Formula & Symmetry & Functional & Compression modulus [GPa] \\
\hline
BiIn3Au2Ag10 & Pmmm, orthorhombic & MACE-MPA-0 (machine-learned potential) & 72 \\
Ca3BaO4 & Pm-3m, cubic & rigid-ion Morse (force field) & 88 \\
Al4Co3Ag & P4/mmm, tetragonal & PBEsol & 159 \\
Ga3Al3As2Sb4 & P3m1 & PET-OMAD-S (machine-learned potential) & 53 \\